DFT results

According to r2SCAN, Ca2ZrS2Se2 (space group I4/mmm, tetragonal) (pressure: 3 GPa) has a volume change of -4.376 %. At the HSE06 level, Hg2Zn3Se4Te (space group R3m) (at 6 GPa) shows a volume change of -8.703 %. According to HSE06+D3, CO2 (space group P42/mnm, tetragonal) (pressure: 4 GPa) has a volume change of -21.77 %. At the r2SCAN level, YRh2B2C (space group I4/mmm, tetragonal) (pressure: 10 GPa) shows a volume change of -4.181 %. According to r2SCAN+rVV10, Ge2Sn3ZnO6 (space group P4mm, tetragonal) (pressure: 1 GPa) has a volume change of -2.881 %. At the r2SCAN+rVV10 level, Pb7SiC4 (space group P3m1, trigonal) (pressure: 8 GPa) shows a volume change of -12.49 %. According to r2SCAN, Hf2NiCu3AlGa (space group P3m1, trigonal) (pressure: 2.5 GPa) has a volume change of -1.556 %. According to r2SCAN+D3(BJ), As10Te3 (space group R-3m, rhombohedral) (pressure: 1.5 GPa) has a volume change of -3.673 %. At the r2SCAN+rVV10 level, GeSb4Se7 (space group P-3m1, trigonal) (pressure: 4 GPa) shows a volume change of -7.578 %. According to HSE06, Al5Ga2P6As (space group R3m) (at 4 GPa) has a volume change of -4.088 %. According to r2SCAN, Pb2SiC (space group R3m, rhombohedral) (pressure: 1.5 GPa) has a volume change of -2.494 %. At the r2SCAN level, Pt2Ni3Pb4 (space group P3m1, trigonal) (pressure: 3 GPa) shows a volume change of -2.458 %. At the r2SCAN level, TaNb6WC4 (space group P3m1, trigonal) (pressure: 8 GPa) shows a volume change of -2.994 %. At the HSE06 level, Mg3Zn3S2Se4 (space group P3m1, trigonal) (pressure: 2 GPa) shows a volume change of -3.134 %. At the PBEsol level, Gd3AlO (space group P-4m2, tetragonal) (pressure: 6 GPa) shows a volume change of -6.012 %. According to r2SCAN, In7GaSb5As3 (space group P3m1, trigonal) (pressure: 2 GPa) has a volume change of -3.788 %. According to r2SCAN, GeMg4O5 (space group I4/mmm, tetragonal) (pressure: 5 GPa) has a volume change of -3.030 %. At the r2SCAN level, Mg4Zn3O7 (space group R-3m, rhombohedral) (pressure: 2 GPa) shows a volume change of -1.083 %. According to r2SCAN+D3(BJ), In2GaTe2S (space group P4mm) (at 4 GPa) has a volume change of -9.444 %. At the r2SCAN level, Sr4Hf3O10 (space group I4/mmm, tetragonal) (pressure: 15 GPa) shows a volume change of -7.717 %. At the r2SCAN level, Mo3Si4C7 (space group R3m, rhombohedral) (pressure: 2.5 GPa) shows a volume change of -1.079 %. According to r2SCAN, Al2NP (space group R3m) (at 4 GPa) has a volume change of -3.041 %. At the PBEsol level, EuSrTi2O6 (space group I-42m, tetragonal) (pressure: 2 GPa) shows a volume change of -1.039 %. According to r2SCAN, TiHfN2 (space group R-3m) (at 8 GPa) has a volume change of -2.687 %.